DFT results

According to DFT (PBEsol), ZrO2 (polar orthorhombic, No. 29) doped with Sc on 12.5% of cation sites and F on 6.25% of anion sites (cell and ions relaxed to zero stress, single Zr28Sc4O60F4 SQS cell) (remark: not checked against measurements) has a BH of 199 GPa and an isotropic aggregate shear modulus, (GV + GR)/2 of 98 GPa. According to r2SCAN+rVV10, ZrO2 in the polar orthorhombic Pca2_1 structure with La replacing 6.25% and Ga replacing 6.25% of the cations, charge-balanced by vacancies on 3.12% of the O sites (cell and ions relaxed to zero stress, single Zr28La2Ga2O62 SQS cell) (remark: not checked against measurements; the polar phase is strongly distorted) has a BH of 187 GPa and an isotropic aggregate shear modulus, (GV + GR)/2 of 66 GPa. According to r2SCAN+rVV10, polar orthorhombic (Pca21) HfO2 with Sc on 6.25% of the cation sites and Nb on 6.25% of the cation sites (stress-free, one quasi-random Hf28Sc2Nb2O64 cell) (remark: not checked against measurements) has a BH of 222 GPa and an isotropic aggregate shear modulus, (GV + GR)/2 of 118 GPa. According to r2SCAN+rVV10, P42/nmc-phase Hf0.5Zr0.5O2 with 6.25% Ge cation substitution and uncompensated vacancies on 1.56% of the O sites (cell and ions relaxed to zero stress, single Hf15Zr15Ge2O63 SQS cell) (remark: not checked against measurements; the tetragonal cell is distorted, and is tetragonal only on average) has a BH of 140 GPa and an isotropic aggregate shear modulus, (GV + GR)/2 of 35 GPa.